With LDA on r2SCAN+rVV10 geometries, we obtain for a freestanding Hf0.5Zr0.5O2 membrane with (001) faces and 6 cation layers, derived from the antipolar orthorhombic Pbca polymorph (hkl relative to a 10.0 Å × 5.2 Å × 5.1 Å cell, alternating Hf and Zr cation planes, each surface covered with 2 H2O per 53 Å² cell) (remark: the same calculation in r2SCAN+rVV10 missed its lab check; the bare film is only metastable) an energy change from the bare film (per H2O taken up, negative if favorable) of -2.527 eV.